Simulation summary

NaNbO2F2 (space group P21/c, #14) / r²SCAN / me* along b: 0.93 m_0
Co3CuGa4 (space group P4/mmm, #123) / r²SCAN (remark: metallic, and in good metals electrons carry most of the heat) / B/G: 2.30 / longitudinal speed of sound: 5.40 km/s / transverse elastic wave velocity vt: 2.83 km/s / mean sound velocity vm: 3.17 km/s / Debye temperature: 412 K / minimal lattice thermal conductivity (k_min): 1.2 W/m·K